- conversion of adsorbed CH<sub>3</sub>CC(O)CCHCHC and adsorbed oxygen into adsorbed CH<sub>2</sub>CC(O)CCHCHC and adsorbed OH on Ir(111): optB88-vdW//rev-vdW-DF2 (remark: not checked against measurements) ΔE<sub>rxn</sub> (species adsorbed separately) -0.05 eV
- conversion of adsorbed RuCl<sub>2</sub> and adsorbed hydrogen into adsorbed RuCl and adsorbed HCl on Ru(0001): rev-vdW-DF2 (remark: this method puts whole depositions too far uphill) ΔE<sub>rxn</sub> (species adsorbed separately) 1.69 eV
- Ti(NH)I<sub>2</sub>(ads) → TiNI<sub>2</sub>(ads) + H(ads) on TiN(100) with mixed N/Ti termination: optB88-vdW//rev-vdW-DF2 (remark: this method puts whole depositions too far uphill) ΔE<sub>rxn</sub> (species adsorbed separately) 0.65 eV
- m-HfO<sub>2</sub>(-111) surface with mixed hydroxylation, 2.3 bridging and 2.3 terminal OH per nm², reaction O-H* + (O)2Hf(NMe2)2* → (O)3Hf(NMe2)* + HNMe2 (later ligand exchange; following O-H* + Hf(NMe2)4 → O-Hf(NMe2)3* + HNMe2 and then O-H* + O-Hf(NMe2)3* → (O)2Hf(NMe2)2* + HNMe2; the grafted Hf is bonded to four O of the surface), 1.31 nm² cell: rev-vdW-DF2//r2SCAN+rVV10 (remark: not checked against measurements; the initial surface has a lower form) reaction energy to separated products at the most favorable site found 0.74 eV
- cyclo[C(CH<sub>3</sub>)CH<sub>2</sub>CH<sub>2</sub>CHCHCH]* → cyclo[C(CH<sub>3</sub>)CH<sub>2</sub>CHCHCHCH]* + H* on Mo(110): RPBE//rev-vdW-DF2 (remark: not checked against measurements) ΔE<sub>rxn</sub> (species adsorbed separately) -0.44 eV
- the reaction Rh(CH2CHCHCH2)(Cp)* → Rh(CH2CHCCH2)(Cp)* + H* on Rh(211): RPBE//rev-vdW-DF2 (remark: this method puts whole depositions too far uphill) ΔE<sub>rxn</sub> (species adsorbed separately) -0.70 eV
- crystalline SiO<sub>2</sub> in the α-cristobalite form, (101) face, with 4.9 F atoms/nm², ligand transfer F* + Hacac → acac* + HF, which hands acac to a top Si atom (originally bonded to 3 O and 1 F), 1.63 nm² cell: HSE06-D3(BJ)//r2SCAN+rVV10 (remark: not checked against measurements; the product has a lower form) reaction energy ΔE = E(separated products) − E(separated reactants) 0.75 eV, desorption energy of the volatile product 0.44 eV
- N loss from adsorbed MoO<sub>2</sub>N to give MoO<sub>2</sub>* and N* on β-Mo<sub>2</sub>N(001) with Mo/N termination: rev-vdW-DF2 (remark: this method puts whole depositions too far uphill) ΔE<sub>rxn</sub> (species adsorbed separately) -0.50 eV
- the reaction CH3CH2C* → CH3CHC* + H* on Mo/Si-terminated tetragonal MoSi2(110): optB88-vdW//rev-vdW-DF2 (remark: not checked against measurements) ΔE<sub>rxn</sub> (species adsorbed separately) 0.35 eV
- surface decomposition of Ti(CH<sub>3</sub>)Cl<sub>3</sub>* to Ti(CH<sub>3</sub>)Cl<sub>2</sub>* + Cl* on the Si termination of TiSi<sub>2</sub>(111) in the C54 phase: rev-vdW-DF2 (remark: this method puts whole depositions too far uphill; a pose that displaces a surface atom is lower) ΔE<sub>rxn</sub> (species adsorbed separately) 0.23 eV
- reaction IrCp(CO)* → Ir(CO)* + (Cp)* on Si-terminated IrSi(011) (axes b < a < c): optB88-vdW//rev-vdW-DF2 (remark: this method puts whole depositions too far uphill) ΔE<sub>rxn</sub> (species adsorbed separately) -0.21 eV
- Si(100)-(2×1):Cl with one Cl per dimer atom, reaction BCl3 → BCl2* + Cl* (opening one of the surface's Si-Si bonds), 1.18 nm² cell: rev-vdW-DF2//r2SCAN+rVV10 (remark: not checked against measurements) reaction energy to the adsorbed products, relative to the separated reactants 1.62 eV